Calculations on the aqueous equilibrium [WO3(OH)]⁻ + C3H4O4 ⇌ [WO2(C3H2O4)(OH)(H2O)]⁻ (ligand, in any protonation state: malonate) with ωB97M-V/C-PCM//B3LYP-D4 with no outer waters (remark: not checked against measurements, and ωB97M-V/SMD's mean absolute error on binding constants is 8.1 log units) yield a log_10 K (25 °C) of 7.1.
With ωB97M-V/C-PCM//B3LYP-D4 with no outer waters, we obtain for [TaF$_4$(OH)$_2$]⁻ + HF = [TaF$_5$(OH)]⁻ + H$_2$O (aqueous) (remark: not checked against measurements, and ωB97M-V/SMD's mean absolute error on binding constants is 8.1 log units) a log_10 K (25 °C) of 7.9.
Calculations on the exchange equilibrium [Hf(OH)$_6$]^2- + C$_2$H$_5$NO$_2$ <=> [Hf(C$_2$H$_4$NO$_2$)(OH)$_5$]^2- + H$_2$O in aqueous medium (ligand, in any protonation state: glycinate) with ωB97M-V/SMD//B3LYP-D4 with 12 explicit outer waters (remark: not checked against measurements, and ωB97M-V/SMD's mean absolute error on binding constants is 1.8 log units; a structure keeps a stray imaginary mode) yield a log_10 K (25 °C) of 4.2 and a standard reaction Gibbs energy at 25 °C of -24.2 kJ/mol.
With DLPNO-CCSD(T)/CBS//B3LYP-D4 plus ωB97M-V/SMD solvation with no outer waters, we obtain for the aqueous equilibrium [Hf(OH)6]²⁻ + C6H6O2 ⇌ [Hf(C6H4O2)(OH)4]²⁻ + 2 H2O (ligand, in any protonation state: catecholate) (remark: not checked against measurements, and ωB97M-V/SMD's mean absolute error on binding constants is 8.1 log units) a log_10 K (25 °C) of 12.8.
With PBE0-D3(BJ)/SMD//B3LYP-D4 with no outer waters, we obtain for the reaction [Zr(OH)$_4$(H$_2$O)$_2$] + C$_2$H$_4$O$_3$ ⇌ [Zr(C$_2$H$_2$O$_3$)(OH)$_2$(H$_2$O)$_3$] + H$_2$O in aqueous solution (ligand, in any protonation state: glycolate) (remark: not checked against measurements, and ωB97M-V/SMD's mean absolute error on binding constants is 8.1 log units) a log_10 K (25 °C) of 5.3.
With ωB97M-V/SMD//B3LYP-D4 with no outer waters, we obtain for the aqueous equilibrium [SiO(OH)3]⁻ + HF ⇌ [SiF(OH)4]⁻ (remark: not checked against measurements, and ωB97M-V/SMD's mean absolute error on binding constants is 8.1 log units) a log_10 K (25 °C) of 9.5 and a standard reaction Gibbs energy at 25 °C of -54.0 kJ/mol.
Calculations on the reaction [TaO(OH)$_3$(H$_2$O)$_2$] + C$_5$H$_2$F$_6$O$_2$ ⇌ [Ta(C$_5$HF$_6$O$_2$)(OH)$_4$] + 2 H$_2$O in aqueous solution (ligand, in any protonation state: hexafluoroacetylacetonate) with PBE0-D3(BJ)/SMD//B3LYP-D4 with 12 explicit outer waters (remark: not checked against measurements, and ωB97M-V/SMD's mean absolute error on binding constants is 1.8 log units) yield a log_10 K (25 °C) of 9.3.
Calculations on the exchange equilibrium [SnF$_5$(OH)]^2- + HF <=> [SnF$_6$]^2- + H$_2$O in aqueous medium with ωB97M-V/SMD//B3LYP-D4 with 12 explicit outer waters (remark: not checked against measurements, and ωB97M-V/SMD's mean absolute error on binding constants is 1.8 log units) yield a log_10 K (25 °C) of 2.9 and a standard reaction Gibbs energy at 25 °C of -16.8 kJ/mol.
With ωB97M-V/C-PCM//B3LYP-D4 with no outer waters, we obtain for the aqueous equilibrium [WO(O2)(OH)2(H2O)2] + H2O2 ⇌ [WO(O2)2(H2O)2] + 2 H2O (ligand, in any protonation state: peroxide) (remark: not checked against measurements, and ωB97M-V/SMD's mean absolute error on binding constants is 8.1 log units) a log_10 K (25 °C) of 0.4.
With PBE0-D3(BJ)/SMD//B3LYP-D4 with 12 explicit outer waters, we obtain for the complexation equilibrium [Hf(OH)$_4$(H$_2$O)$_2$] + H⁺ + Br⁻ ⇌ [HfBr(OH)$_3$(H$_2$O)$_2$] + H$_2$O in aqueous medium (remark: not checked against measurements, and ωB97M-V/SMD's mean absolute error on binding constants is 1.8 log units; a species may have a lower form) a log_10 K (25 °C) of 0.1.
Calculations on the aqueous equilibrium [Si(OH)4] + C7H6O3 ⇌ [Si(C7H5O3)(OH)3] + H2O (ligand, in any protonation state: salicylate) with ωB97M-V/SMD//B3LYP-D4 with 12 explicit outer waters (remark: not checked against measurements, and ωB97M-V/SMD's mean absolute error on binding constants is 1.8 log units) yield a log_10 K (25 °C) of -3.0 and a standard reaction Gibbs energy at 25 °C of 17.1 kJ/mol.
With r²SCAN-D4/SMD//B3LYP-D4 with no outer waters, we obtain for the aqueous equilibrium [AsO2(HO2)2]⁻ + H2O2 + H2O ⇌ [As(HO2)3(OH)3]⁻ (ligand, in any protonation state: peroxide) (remark: not checked against measurements, and ωB97M-V/SMD's mean absolute error on binding constants is 8.1 log units) a log_10 K (25 °C) of -0.5.